amorphous HfO2 with 6.7 OH per nm², HfCl4 adsorbed on a full inhibitor layer of bis(dimethylamino)dimethylsilane (bound by SiMe2(NMe2)2 + H* → SiC4H12N* + C2H7N; 1.7 per nm²), less one molecule per cell,, 1.19 nm² cell; HSE06-D3(BJ)//r2SCAN+rVV10 (remark: not checked against measurements; one patch of a glass that a learned potential made); energy of molecular adsorption, with negative values meaning bound: -2.46 eV
amorphous SiO2 with 4.1×10¹⁴ OH/cm², HfCl4 adsorbed on a full inhibitor layer of 2,2,6,6-tetramethyl-3,5-heptanedione (enol) (bound by Hthd + OH* → C11H19O2* + H2O; 1.4 per nm²), less one molecule per cell,, 1.45 nm² supercell; r2SCAN+rVV10 (remark: not checked against measurements; one patch of a glass that a learned potential made; the slab has a lower form); energy of molecular adsorption, with negative values meaning bound: -1.45 eV
bare Ru(0001), tricarbonyl(2,3-dimethylbutadiene)ruthenium adsorbed on a full inhibitor layer of (dimethylamino)trimethylsilane (bound by SiMe3(NMe2) → SiC5H14N* + ½ H2; 1.9 per nm²), 1.57 nm² cell; r2SCAN+rVV10 (remark: not checked against measurements; it binds more strongly between the inhibitors); energy of molecular adsorption, with negative values meaning bound: -0.56 eV
amorphous Si3N4, surface groups: 4.3 NH2/nm² + 4.3 NH/nm², bis(ethylcyclopentadienyl)ruthenium adsorbed on a full inhibitor layer of butanoic acid (bound by nPrCOOH + NH2* → C4H7O2* + NH3; 4.3 per nm²), less one molecule per cell,, 1.16 nm² supercell; rev-vdW-DF2//r2SCAN+rVV10 (remark: not checked against measurements; one patch of a glass that a learned potential made; the slab has a lower form); energy of molecular adsorption, with negative values meaning bound: -0.68 eV
clean (110) surface of tungsten, MoCl5 adsorbed on a full inhibitor layer of methanethiol (bound by MeSH → CH3S* + ½ H2; 8.1 per nm²), less one molecule per cell,, 1.48 nm² supercell; rev-vdW-DF2//r2SCAN+rVV10 (remark: not checked against measurements; the adsorbed precursor is ionized, so this holds only at about one per cell; the reference layer relaxed to a lower form); energy of molecular adsorption, with negative values meaning bound: -2.04 eV
amorphous Al2O3 with 7.2 OH per nm², MoO2Cl2 adsorbed on a full inhibitor layer of dichlorodimethylsilane (bound by SiMe2Cl2 + H* → SiC2H6Cl* + HCl; 3.6 per nm²), 1.11 nm² cell; rev-vdW-DF2//r2SCAN+rVV10 (remark: not checked against measurements; one patch of a glass that a learned potential made; the slab has a lower form); energy of molecular adsorption, with negative values meaning bound: -0.38 eV
bare TiN(100), MoO2Cl2 adsorbed on a full inhibitor layer of benzotriazole (bound by benzotriazole → C6H4N3* + ½ H2; 5.0 per nm²), less one molecule per cell,, 1.78 nm² cell; optB88-vdW//r2SCAN+rVV10 (remark: not checked against measurements; it binds more strongly between the inhibitors; its electronic state is in doubt); energy of molecular adsorption, with negative values meaning bound: -0.51 eV